{"formula": "hydroxylated ZrO₂(1̄11) in the monoclinic phase, with 4.5 bridging OH/nm²", "case": "reaction O-H* + MoOF4 → O-MoF4(OH)*, 1.33 nm² cell", "xc": "ωB97M-V//r²SCAN+rVV10", "remark": "r2SCAN+rVV10 missed its lab check on barriers; other bonds change too", "transition-state energy (relative to the separated reactants) [eV]": -1.31}
{"formula": "gas-phase reaction SbH2(OiPr) → SbH2(OH) + propene", "xc": "r²SCAN-D4//PBE0-D3(BJ)", "remark": "not checked against measurements", "reaction enthalpy at 298 K [kJ/mol]": 68.3}
{"formula": "gas-phase dissociative electron attachment e⁻ + SiCl(NMe2)2 → SiCl(NMe2) + NMe2⁻", "xc": "B2GP-PLYP-D3(BJ)//ωB97X-D3(BJ)", "remark": "not checked against measurements", "thermochemical threshold energy at 0 K [eV]": 1.50}
{"formula": "Si-doped o-ZrO₂ (Pca2₁) at 6.25% of the cation sites, with the dopants layered in successive adjacent cation planes perpendicular to b", "case": "stress-free, Zr30Si2O64 cell", "xc": "r²SCAN+rVV10", "mean Born effective charge of Si [e]": 4.21, "mean Born effective charge of Zr [e]": 5.36, "mean Born effective charge of O [e]": -2.64}
{"formula": "Al(CH₃)Cl(ads) → Al(CH₃)(ads) + Cl(ads) on NiAl(110) with mixed Al/Ni termination", "xc": "rev-vdW-DF2", "remark": "this method missed its lab check; no saddle was found on the path", "energy of the proposed path's top above the adsorbed reactant [eV]": 0.40}
{"formula": "wurtzite zinc monoxide", "sg": "P6₃mc, no. 186", "case": "silicon-on-zinc substitution (Si(Zn)), charge +2", "xc": "r²SCAN", "remark": "such values missed their lab check, which had only other elements", "initial-state Zn 2p binding-energy shift from the perfect crystal (mean over 3 atoms 3.2 Å from the defect's centre) [eV]": 1.08, "initial-state Zn 2p binding-energy shift from the perfect crystal (mean over 9 atoms 3.3 Å from the defect's centre) [eV]": 1.08}
{"formula": "CuAl2", "sg": "I4/mcm", "case": "slip by 1/2[1-11] on (011), between atomic planes 1.19 Å apart", "xc": "r²SCAN", "remark": "not checked against measurements", "unstable stacking fault energy (relaxed only along the normal) [mJ/m²]": 944, "fraction of the slip at the energy's maximum (relaxed only along the normal)": 0.66, "greatest restoring stress (relaxed only along the normal) [GPa]": 9.66}
{"formula": "clean Mo(110) surface", "case": "bis(cyclopentadienyl)dihydridomolybdenum adsorbed on a full inhibitor layer of butanethiol (bound by BuSH → C4H9S* + ½ H2; 5.9 per nm²), less one molecule per cell,, 1.54 nm² cell, gas at 10 Pa", "xc": "transition-state theory on optB88-vdW//r²SCAN+rVV10", "remark": "not checked against measurements; with estimated vibrations", "log10 of the equilibrium fractional coverage by the intact molecule, ignoring reactions (250 °C)": -7.0}
{"formula": "gaseous SiH2", "case": "name: silylene", "xc": "binary-encounter-Bethe (BEB) theory on Hartree-Fock orbitals with an ωB97M-V threshold", "remark": "not checked against measurements", "electron energy at the peak of the ionization cross section [eV]": 52}
{"formula": "amorphous SiO2 with 4.1 OH per nm²", "case": "reaction O-H* + CoCp2 → O-Co(C5H5)* + CpH (CoCp2 = bis(cyclopentadienyl)cobalt), 1.45 nm² cell, gas at 10 Pa", "xc": "transition-state theory on rev-vdW-DF2//r²SCAN+rVV10", "remark": "not checked against measurements; its electronic state is in doubt; one patch of a glass that a learned potential made; other bonds change too; the slab has a lower form", "Arrhenius activation energy of desorption of the gaseous product (250 °C) [eV]": 1.40, "log10 of the rate constant of desorption of the gaseous product in s⁻¹ (250 °C)": 5.2}
{"formula": "AlN(10-10), with one OH on each top Al and one H on each top N, after replacing 6.5 OH per nm² by Cl", "case": "reaction OH(surface) + HCl(g) → Cl(surface) + H2O(g), 0.93 nm² cell", "xc": "r²SCAN+rVV10", "remark": "not checked against measurements; the starting surface has a lower form", "mean reaction energy (from zero up to this coverage) [eV]": -0.03, "mean reaction energy (from 4.3 per nm² up to this coverage) [eV]": 0.12}
{"formula": "an isolated pair of neutral Te and Pt atoms", "case": "lowest electronic state found, head-on collision, by centre-of-mass energy", "xc": "scalar-relativistic Hartree-Fock", "remark": "not checked against measurements; lacks spin-orbit coupling, which matters here", "distance of closest approach (at 1 eV) [Å]": 2.036, "distance of closest approach (at 3 eV) [Å]": 1.932, "distance of closest approach (at 10 eV) [Å]": 1.752, "distance of closest approach (at 30 eV) [Å]": 1.539, "distance of closest approach (at 100 eV) [Å]": 1.277}